Within r2SCAN, the (101) surface of scheelite-type YVO4 (I41/a) (13.7 Å film) is found to have a conduction band minimum below the vacuum level of 2.82 eV.

Within PBEsol, the (010) facet of monoclinic In₄GaPAs₄ (#8) (8.4 Å thick layer) is found to have a conduction band minimum below the vacuum level of 4.00 eV.

The (10-10) surface of LiCl (P63/mmc) (12.3 Å film) was studied in HSE12s, where its conduction band minimum below the vacuum level equals 1.59 eV.

The (101) surface of Cu2ZnCl4 (I-42m) (14.2 Å film) was studied in HSE06, where its conduction band minimum below the vacuum level equals 3.39 eV.

Within HSE06, the (101) facet of tetragonal Rb₂TeBr₄I₂ (#87) (12.7 Å thick layer) is found to have a conduction band minimum below the vacuum level of 3.72 eV.

Within HSE06, the neutral Te vacancy (3-fold site) in a sheet of Sb₂Te₅ (supercell of 35 atoms) (remark: doubtful) is found to have a conduction band minimum below the vacuum level of 4.23 eV.

The (110) surface of CsRb4Br5 (I4/mmm) (3.5 Å film) was studied in vdW-DF-C09, where its conduction band minimum below the vacuum level equals 0.65 eV.

Within MVS, the (112̄0) facet of rhombohedral PbSnTe₂ (#166) (11.2 Å thick layer) is found to have a conduction band minimum below the vacuum level of 4.18 eV.

An atomically thin sheet of monoclinic Sn₂PtS₄Se₂ (#8) (2 layers thick) was studied in HISS (remark: doubtful), where its conduction band minimum below the vacuum level equals 4.81 eV.

Within AM05, the (112̄0) facet of rhombohedral CsO₃Cl (#160) (6.3 Å thick layer) is found to have a conduction band minimum below the vacuum level of 0.94 eV.

Within r2SCAN+D3(BJ), an atomically thin sheet of monoclinic CuB₂C₈N₈ (copper(II) tetracyanoborate) (#12) (layer count 1) is found to have a conduction band minimum below the vacuum level of 7.40 eV.

Within PBEsol, the (001) facet of monoclinic InHBr (#12) (17.9 Å thick layer) is found to have a conduction band minimum below the vacuum level of 3.02 eV.

Within HSE06, the neutral Se vacancy (site 6 of 6) in a sheet of PdCo₂Ta₄Se₁₂ (supercell of 38 atoms) is found to have a conduction band minimum below the vacuum level of 5.49 eV.

Within sX-LDA, the (100) facet of tetragonal InAl₂P₂Sb (#119) (4.1 Å thick layer) is found to have a conduction band minimum below the vacuum level of 3.67 eV.

Within HSE06, the (110) surface of SrPS4 (P-1) (10.8 Å film) is found to have a conduction band minimum below the vacuum level of 3.25 eV.

An atomically thin sheet of triclinic CuAsO₂ (#2) (layer count 1) was studied in MS1, where its conduction band minimum below the vacuum level equals 2.58 eV.